Computed values

Sc<sub>3</sub>SbIn<sub>2</sub>F<sub>14</sub> [Imm2, no. 44], at 5 GPa by sX-LDA -> calculated VBM–CBM gap 4.3 eV
La<sub>7</sub>YO<sub>12</sub> [Pm, no. 6], at 12 GPa by PET-OMAD-S (machine-learned potential) -> mean atomic volume 14 Å^3/atom
HfNb<sub>3</sub>In<sub>2</sub> [P1, no. 1], -2% biaxial strain in the (001) plane by HSE12+SOC -> calculated VBM–CBM gap 0.0 eV
Pt4AuNi5 [P4/mmm] by PET-OMat-S (machine-learned potential) (remark: without LO-TO splitting) -> highest-frequency Γ mode without LO–TO splitting 233 cm-1
C<sub>10</sub>H<sub>24</sub>N<sub>2</sub>NiO<sub>6</sub> [C2, no. 5] by r2SCAN+rVV10 -> total magnetic moment per atom 0.0 μB/atom
CoIn [Pm-3m, no. 221] by r2SCAN+SOC -> total magnetic moment per atom 0.4 μB/atom
SnGe<sub>3</sub>Si<sub>10</sub> [R3m, no. 160], +2% biaxial strain in the (0001) plane, other dimensions held by PET-OMat-S (machine-learned potential) -> elastic strain energy 9.605 meV atom⁻¹, mean biaxial stress (tension positive) 3.396 GPa
PtAuO<sub>2</sub> [P2/m, no. 10] by hybrid DFT (HSE06) -> calculated VBM–CBM gap 0.0 eV
In5GaSb6 [C222] by DFT (r2SCAN) -> formation enthalpy -0.2 eV/atom
CrIBr2 [C2], spins alternating (001) planes by DFT-LDA -> maximum atom-resolved spin moment 3.283 Bohr magnetons
TiRh<sub>4</sub>Zn<sub>2</sub>Ge [P4/mmm, no. 123] by PET-MAD-S 1.6 (machine-learned potential) -> modulus of rigidity (Hill average) 70.50 GPa, VRH Young's modulus 187.2 GPa, elastic stiffness c11 286.6 GPa, elastic stiffness c12 105.0 GPa, elastic stiffness c13 148.2 GPa, elastic stiffness c33 252.2 GPa
CuAu-type CuInS<sub>2</sub>, +1% uniaxial strain along [110], other dimensions held by DFT (PBEsol) -> calculated VBM–CBM gap 0.0 eV [measured: unstrained CuInS2 (chalcopyrite, I-42d): band gap = 1.5 eV (298 K)]
Cu<sub>2</sub>STe [R3m, no. 160] by DFT (PBEsol) -> mean atomic volume 20 Å^3/atom
Ti<sub>2</sub>InAl [P4/mmm, no. 123] by DFT (PBEsol) -> elastic stiffness c13 75.56 GPa, elastic stiffness c33 183.0 GPa, elastic stiffness c44 93.41 GPa, isotropic Poisson ratio (VRH) 0.257, isotropic aggregate V<sub>P</sub> 5.923 km s⁻¹, polycrystalline transverse sound velocity 3.386 km s⁻¹
Fe<sub>7</sub>Al [I4/mmm, no. 139], +2.4% biaxial strain in the (001) plane by DFT (r2SCAN) -> total magnetic moment per atom 2.2 μB/atom
Sc2HfAs3 [I4/mmm] by DFT (r2SCAN) -> formation enthalpy -1.5 eV/atom